DFT results

[HISS] Zn2Mg3STe4 (R3m), on the lattice of Cd3Zn2STe4: theoretical VBM–CBM gap = 1.98 eV
[hybrid DFT (HSE06)] RhV3Ta2 (R-3m): theoretical VBM–CBM gap = 0.00 eV
[SevenNet-0 (machine-learned potential)] Ni2RuW2Si4 (P3m1) (remark: doubtful: it relaxed to a cell whose proportions differ from the given one's by over 8%; without LO-TO splitting): maximum zone-center phonon frequency (no LO-TO splitting) = 362 cm^-1
[SG4] Pb2SnSi13 (P-42m), -2.4% biaxial strain in the (001) plane: E_strain = 10.91 meV atom⁻¹, ⟨σ∥⟩ (tension positive) = -3.250 GPa
[hybrid DFT (HSE06)] IrSbTe (Pmn2_1) (remark: doubtful: it includes the strain energy of another functional's geometry): E_f = -0.62 eV per atom
[r2SCAN+D3(BJ)] Te2Se (R3m), +2.4% biaxial strain in the (0001) plane: theoretical VBM–CBM gap = 0.35 eV
[SevenNet-0 (machine-learned potential)] OsMn7 (I4/mmm): lowest optical phonon frequency at Γ (imaginary shown as negative) = 91.35 cm^-1
[hybrid DFT (HSE06)] Ba2KO6I (R-3), +0.8% uniaxial strain along [11-20] (remark: doubtful: the cells may differ in a second way, such as a distortion that only some of them made, so their differences needn't come from the stated change): c-axis length = 14.70 angstrom, smallest first-neighbour distance of barium = 2.704 angstrom, d_max from Ba to its first coordination shell = 3.428 angstrom, mean strain normal to the load axis = -0.309 %
[hybrid DFT (HSE06)] MgGaScSe2STe (P1): theoretical VBM–CBM gap = 2.12 eV
[DFT (r2SCAN)] CrB-type VB, -2.25% uniaxial strain along [100]: d_max from B to its first coordination shell = 1.793 angstrom, mean strain normal to the load axis = 0.447 %
[DFT (r2SCAN)] In3Ga2AlP6 (Pm), at 3 GPa: theoretical VBM–CBM gap = 1.66 eV
[DFT-PBEsol] AgCo2 (I4/mmm): magnetic moment per atom = 1.07 μ_B/atom
[MACE-MPA-0 (machine-learned potential)] SnNb2 (P6_3/mmc): incompressibility = 168 GPa
[MACE-MPA-0 (machine-learned potential)] TaV2Si6 (C222): lowest optical phonon frequency at Γ (imaginary shown as negative) = 153.0 cm^-1
[SevenNet-l3i5 (machine-learned potential)] CaF2-type NiSi2, -1.5% biaxial strain in the (001) plane: lowest optical phonon frequency at Γ (imaginary shown as negative) = 250.3 cm^-1
[BEEF-vdW] Sc4SbTeSeS (P2/m): electronic DOS in a window of about ±0.2 eV centered on the Fermi energy = 0.527 states/eV per atom